Computed values

* an extra N atom in amorphous Ru70Ta30, mean over cells: DFT (r2SCAN) (remark: not checked against measurements; the glass itself settled at a site, which makes this unsure; a most stable site has a host atom moved to another place, and a lower one may have been missed; a learned potential made the glass) ZPVE correction to the minimum-site solution energy, N2 gas reference 0.02 eV, ZPE contribution to the diffusion activation energy -0.02 eV
* one additional F atom incorporated in an amorphous TiN matrix, ensemble average over cells: DFT (r2SCAN) (remark: not checked against measurements; the glass itself settled at a site, which makes this unsure; a most stable site has a host atom moved to another place, and a lower one may have been missed; a cell of the glass isn't fully settled; a learned potential made the glass) ZPVE correction to the minimum-site solution energy, F2 gas reference 0.02 eV
* one additional N atom incorporated in an amorphous Ta50C25N25 matrix, ensemble average over cells: DFT (r2SCAN) (remark: not checked against measurements; a most stable site has a host atom moved to another place, and a lower one may have been missed; a cell of the glass isn't fully settled; a learned potential made the glass) ZPVE correction to the minimum-site solution energy, N2 gas reference 0.02 eV
* one additional Cl atom incorporated in an amorphous Ru37Ta37N26 matrix, ensemble average over cells: DFT (r2SCAN) (remark: not checked against measurements; a most stable site has a host atom moved to another place, and a lower one may have been missed; a site's energy may be too low, if the glass itself settled; a learned potential made the glass) ZPVE correction to the minimum-site solution energy, Cl2 gas reference 0.03 eV